Computed values

Within LDA, Ge2As2STe4 (No. 160) ((0001)-plane biaxial strain: +2%) is found to have an E(ε) − E(0) of 6.492 meV/atom and an average in-plane normal stress (+ tensile, − compressive) of 1.997 GPa.
SnSiC2 (No. 186) (-1.5% uniaxial deformation along [0001], cell otherwise fixed) was studied in WC (remark: doubtful: it includes the strain energy of another functional's geometry), where its E(ε) − E(0) equals 3.352 meV/atom.
Within MACE-MPA-0 (machine-learned potential), Ta3NbO10 (No. 6) ([010] axis strained uniaxially by +1%) (remark: doubtful) is found to have an E(ε) − E(0) of 2.679 meV/atom and a uniaxial normal stress (compression negative) of 5.929 GPa.
SnPtS2Se2 (No. 6) ([010] axis strained uniaxially by +2.4%) was studied in PBE+D3(BJ), where its E(ε) − E(0) equals 4.074 meV/atom and its uniaxial normal stress (compression negative) equals 2.580 GPa.